Simulation summary

Zn2Al3GaTe8 (No. 5) by PET-OMAD-S (machine-learned potential) → average volume per atom 30 Å³/atom
RaSb2O6 (P-31m) by HSE → calculated minimum direct band gap 4.714 eV